{"compound": "Pt2ZnSn", "space_group": "F-43m", "system": "at 12 GPa", "method": "PET-OMAD-S (machine-learned potential)", "frequency of the lowest Γ-point optical mode (negative values denote imaginary frequencies) [cm-1]": 120.4}
{"compound": "ordered Mg0.5Zn0.5Se", "space_group": "R-3m", "system": "P = 1 GPa", "method": "DFT (LDA)", "remark": "doubtful", "frequency of the lowest Γ-point optical mode (negative values denote imaginary frequencies) [cm-1]": 49.77}
{"compound": "ordered Sn0.7Si0.3", "space_group": "R3m", "method": "GFN1-xTB (tight binding)", "frequency of the lowest Γ-point optical mode (negative values denote imaginary frequencies) [cm-1]": 24.69}
{"compound": "KI", "space_group": "Fm-3m", "system": "-0.5% uniaxial strain along [110]", "method": "DFT (PBEsol)", "frequency of the lowest Γ-point optical mode (negative values denote imaginary frequencies) [cm-1]": 98.84, "orientationally averaged electronic relative permittivity εr,∞": 2.951, "directionally averaged long-wavelength refractive index": 1.718, "lab value": "unstrained KI (Fm-3m): refractive index 1.63 (at 2360 nm); unstrained KI (NaCl type, Fm-3m): electronic permittivity 2.69"}
{"compound": "ordered Ge0.375Si0.625", "space_group": "Amm2", "method": "DFT (PBEsol)", "frequency of the lowest Γ-point optical mode (negative values denote imaginary frequencies) [cm-1]": 73.95}
{"compound": "gallium(II) telluride", "system": "ultrathin sheet", "method": "DFT (PBEsol)", "frequency of the lowest Γ-point optical mode (negative values denote imaginary frequencies) [cm-1]": 43.03}
{"compound": "Ge1 O6 Pb1 Zn2", "space_group": "R3", "method": "PET-OMAD-S (machine-learned potential)", "frequency of the lowest Γ-point optical mode (negative values denote imaginary frequencies) [cm-1]": 104.3}
{"compound": "ordered Li0.5Na0.5Cl0.5Br0.5", "space_group": "R3m", "system": "(0001) in-plane biaxial strain of +3%", "method": "DFT (PBE)", "frequency of the lowest Γ-point optical mode (negative values denote imaginary frequencies) [cm-1]": 61.33, "orientationally averaged electronic relative permittivity εr,∞": 2.849}
{"compound": "GeBi2Te4", "space_group": "I-4m2", "method": "PET-OMAD-S (machine-learned potential)", "frequency of the lowest Γ-point optical mode (negative values denote imaginary frequencies) [cm-1]": -86.26}
{"compound": "BN", "system": "sheet, +1.6% biaxial strain in its plane", "method": "DFT (r2SCAN)", "frequency of the lowest Γ-point optical mode (negative values denote imaginary frequencies) [cm-1]": 832.1}
{"compound": "Ba2CeCrS6", "space_group": "P4/mmm", "method": "PET-OMat-S (machine-learned potential)", "frequency of the lowest Γ-point optical mode (negative values denote imaginary frequencies) [cm-1]": -234.2}
{"compound": "B2 CoAl", "space_group": "Pm-3m", "system": "+2.25% uniaxial strain along [001]", "method": "MEAM (force field)", "frequency of the lowest Γ-point optical mode (negative values denote imaginary frequencies) [cm-1]": 285.8}
{"compound": "ordered SnZr0.5Ti0.5O3", "space_group": "Pmm2", "system": "same cell size and shape as Pb2ZrTiO6", "method": "DFT (PBEsol)", "frequency of the lowest Γ-point optical mode (negative values denote imaginary frequencies) [cm-1]": -80.37, "orientationally averaged electronic relative permittivity εr,∞": 6.841, "directionally averaged long-wavelength refractive index": 2.615}
{"compound": "InS", "space_group": "C2/m", "method": "DFT (LDA)", "frequency of the lowest Γ-point optical mode (negative values denote imaginary frequencies) [cm-1]": 53.09}
{"compound": "MnSiO3", "space_group": "R-3", "method": "SevenNet-0 (machine-learned potential)", "frequency of the lowest Γ-point optical mode (negative values denote imaginary frequencies) [cm-1]": 140.4}
{"compound": "H2NiO2", "space_group": "P-3m1", "method": "LDA+U", "frequency of the lowest Γ-point optical mode (negative values denote imaginary frequencies) [cm-1]": 354.7}